* amorphous InGaZnO_x (In/Ga/Zn molar ratio 5/1/6), metal atom (of those within 4 Å) whose 1s level changes most at an O vacancy (charge +2): LAK ΔSCF on r²SCAN geometries (remark: not checked against measurements; a learned potential made the glass; some sites include a lasting rearrangement of the glass) Zn 2p binding energy shift scatter (1σ, 14 sites where the selected atom is Zn) 0.37 eV
* initially bare Si(100), with buckled dimers (p(2×2)), after adsorbing 6.8 HBr per nm², removal of one surface atom as SiBr2(g), 1.18 nm² cell: r²SCAN+rVV10 (remark: not checked against measurements; a rebuilt layer, which a real surface needn't reach; an upper bound) lowest-energy removal cost among the sites examined, any ligands taken off the surface 1.93 eV
* reaction Ni(iPr-dad)2* → Ni(iPr-dad)* + iPr-dad* on Ni/Si-terminated NiSi(111) precovered with 3.9 I per nm², 1.54 nm² cell, iPr-dad: 1,4-diisopropyl-1,4-diazabutadiene: optB88-vdW//rev-vdW-DF2 (remark: the same calculation in rev-vdW-DF2 missed its lab check on clean surfaces' barriers; a lower path may have been missed) forward barrier Ea,fwd, referenced to the adsorbed reactant 0.91 eV
* Ge(100)-(2×1), with one OH and one H on each dimer, and every OH on the same side of the row, Sn atom (in C6H18N3Sn; bonded to 3 N, and to O of the surface) of the adsorbed product of the step O-H* + Sn(NMe2)4 → O-Sn(NMe2)3* + HNMe2, coverage 0.78 per nm²: HSE06 ΔSCF on r²SCAN+rVV10 geometries (remark: its lab check passed, but had no case like this; its calibration, in a metal, may not carry over; the product may have lower forms; less sure, as electrons probably drifted into a level that the hole pulls down) Sn 3d5/2 binding energy (referenced to the vacuum level of the adsorbate-free surface, calibrated to one measured line) 491.31 eV
* gas-phase dissociative ionization e⁻ + Nb(iPr)Cl4 → Nb(iPr)Cl3⁺ + Cl + 2 e⁻: ωB97M-V//ωB97X-D3(BJ) (remark: not checked against measurements) thermochemical threshold at 0 K 10.25 eV
* Si dangling bond with three Si back-bonds in the near-interface region of Si(001) covered by Al2O3, 0.5 Å into the Si from interface 2, the lower (001) face of Si against Al2O3, total charge 0, reaction: among the atoms of Si-Cl + H2O, a step that breaks Si-Cl, Al-O and O-H and forms Si-O, Al-Cl and O-H: r2SCAN (remark: one path at one site in one model; a more direct path may be much lower; not checked against measurements) Ea (forward) 0.49 eV
* pristine Pt(111), O atom (bonded to C; O-C 1.17 Å; one of 3 alike) of intact adsorbed Mo(CO)6, coverage 0.94 per nm²: PBEsol ΔSCF on r²SCAN+rVV10 geometries (remark: its lab check passed, but had no case like this; at best metastable, as a reacted form is lower) O 1s core-level binding energy relative to EF (calibrated against one experimental peak) 531.37 eV
* amorphous In-Zn-O with In:Zn = 1:2, O atom (bonded to 1 In and 3 Zn; to 2 In and 2 Zn without the defect; 1.51 Å from the defect) at an O vacancy (charge +2; the missing O was bonded to 1 In and 3 Zn; nearest metals Zn at 1.9 Å, Zn at 2.3 Å, In at 2.3 Å, Zn at 2.6 Å and Zn at 2.9 Å): r2SCAN (remark: not checked against measurements; a learned potential made the glass; without the cell's charged background, about 0.2 eV higher per unit of positive charge; with the core hole its sign may differ) initial-state O 1s core-level shift (CLS) from the mean O binding energy in the defect-free film 0.23 eV, ΔEB(O 1s, initial state) with respect to the same site in the defect-free cell 0.57 eV
* pristine Ta(110), C atom (in C5H12AlO; bonded to 3 H and C) of reacted AlMe2(OiPr) (split into C5H12AlO (on Ta) and H (on Ta)), coverage 0.81 per nm²: PBEsol ΔSCF on r²SCAN+rVV10 geometries (remark: not checked against measurements; other products may be lower) core-level C 1s binding-energy shift (relative to C bonded to 3 H and C in gaseous AlMe2(OiPr), after adding the adsorbate-free surface's work function) -0.25 eV
* bare (0001) surface of α-Al2O3, band of the Al-O stretch of O bonded to Al and Hf (one mode per cell) at the reacting site after the step HfCl3* → HfCl2* + Cl* (earlier: HfCl4 dissociates at its bond to Cl), 1.4 nm² cell: rev-vdW-DF2 (remark: such values missed their lab check in r2SCAN+rVV10; other bonds also changed, which the equation doesn't show; the product may have lower forms; less sure, as it couples to atoms that were held) harmonic vibrational wavenumber ν̃ 792 cm⁻¹
* amorphous In-Zn-O with In:Zn = 5:1, In atom (bonded to 6 O; to 7 O without the defect; 3.50 Å from the defect) at an O vacancy with one H 2.1 Å away (charge -1; as H on metal; the missing O was bonded to 3 In; the metals nearest to the vacant site are In at 1.7 Å, In at 1.8 Å, In at 2.2 Å, In at 3.6 Å and In at 3.9 Å): r2SCAN (remark: not checked against measurements; a learned potential made the glass; the structure isn't a minimum in HSE06; metals trap two of the electrons, and in HSE06 such forms are almost never as stable as charge +1; without the cell's charged background, about 0.2 eV higher per unit of positive charge; with the core hole its sign may differ) initial-state In 1s core-level shift (CLS) from the mean In binding energy in the defect-free film -0.14 eV, ΔEB(In 1s, initial state) with respect to the same site in the defect-free cell -0.09 eV
* 4H polytype of SiC (P6₃mc) with beryllium substituted for 6.25% of its carbon atoms (3.0×10²¹ dopants per cm³), periodic array of neutral dopants, site beside 4 Si (quasi-cubic), at the undoped r2SCAN lattice, site symmetry 3m, no spin-orbit coupling: TASK on r²SCAN geometries (remark: not checked against measurements; another form is close in energy, and other methods may prefer it; the valence band edge is ill-defined) computed mean energy of the second-lowest majority-spin impurity band in the gap above the valence band edge 0.94 eV, computed onset of the second-lowest majority-spin impurity band in the band gap above the VBM 0.48 eV, computed maximum energy of the second-lowest majority-spin in-gap impurity band above the VBM 2.26 eV, band filling of the second-lowest majority-channel impurity band inside the gap 81 %, Be-projected weight of the second-lowest majority-spin impurity band within the bandgap 29 %, projection of the second-lowest majority-spin in-gap impurity band onto the atoms adjacent to Be 31 %
* amorphous-phase In2O3, reaction In-O + NH3 → In-NH2 + H-O of one molecule with one In-O bond, at one 2.21 Å bond picked for a low transition state, with the attacked In bonded to 5 O, and the leaving O to 4 In at angles of 86°, 94° and 146° to the bond: r²SCAN+rVV10 (remark: a learned potential made the glass; other bonds change too; counted from a lower form of the glass) ZPVE contribution to the reactant-complex energy (w.r.t. the infinitely separated molecule and glass) 0.17 eV, zero-point correction to ETS, with the free gas and the empty glass as reference 0.11 eV, zero-point vibrational energy correction to the reaction energy (isolated molecule and bare glass as reactants) 0.12 eV
* reaction Ru(C6H6)(chd)* → Ru(cyclo[CH2CHCHCHCHCH])(C6H6)* + H* on Al-terminated RuAl(100) precovered with 4.3 C2H5 per nm², 1.61 nm² cell, chd: 1,3-cyclohexadiene: rev-vdW-DF2 C-H bond length in the transition state (breaking bond) 2.00 Å, TS imaginary mode frequency with a frozen slab (absolute value) 272 cm⁻¹, net Bader charge of the adsorbate at the transition state -0.08 e, ΔZPE‡ (forward) -0.13 eV
* AlN (F-43m), cleavage on the (111) plane, cut between atomic planes 1.89 Å apart, with Al outermost on one side and N on the other: r²SCAN+rVV10 on r²SCAN geometries (remark: not checked against measurements) maximum traction under rigid separation (estimated at the r2SCAN peak-traction opening) 56.6 GPa
* initially bare MgO(100), with O replaced by 2 F at 5.7 per nm², recoil ejection of F from the surface, kick along the outward normal to the F atom, which has 3 F-Mg bonds to the surface and is outermost, 1.41 nm² cell at 0 K, one trajectory after a recoil of 10.26 eV: r²SCAN molecular dynamics (remark: the fragment may still share charge with the slab where its flight was stopped) restoring force F acting on the recoiling F atom at 5.31 fs 1.18 eV/Å, restoring force F acting on the recoiling F atom at 10.78 fs 2.22 eV/Å, restoring force F acting on the recoiling F atom at 15.6 fs 2.53 eV/Å, restoring force F acting on the recoiling F atom at 21.82 fs 2.54 eV/Å, restoring force F acting on the recoiling F atom at 28.63 fs 2.15 eV/Å, restoring force F acting on the recoiling F atom at 34.81 fs 1.86 eV/Å